Computed values

SnSSe [P3m1], sheet, 2 layers by PBE+D3(BJ) → electron affinity (EA) 5.45 eV
MnAu<sub>2</sub> [I4/mmm] by r²SCAN → DOS near E<sub>F</sub> (about ±0.2 eV) 0.291 states/eV per atom, average v<sub>F</sub> 9.064 10⁵ m/s, spin polarization P close to the Fermi level -6.55 %, highest spin magnetic moment among all atomic sites 4.079 μB [experiment: ordered moment 3.04 μB (tetragonal, for Mn, 290 K)]
Pb<sub>5</sub>S<sub>3</sub>Se<sub>2</sub> [C2/m], neutral Se monovacancy (V<sub>Se</sub>), 30-site supercell by r²SCAN → mean radial displacement of the defect's first coordination shell (positive outward) -0.108 Å, maximum host-atom displacement 0.118 Å
SnGe<sub>2</sub>SeTe<sub>2</sub>(11-20) surface [P3m1], 6.4 Å thick film by rSCAN (remark: doubtful: the cell's symmetry or starting geometry may have kept it from a lower structure) → electron affinity (EA) 4.31 eV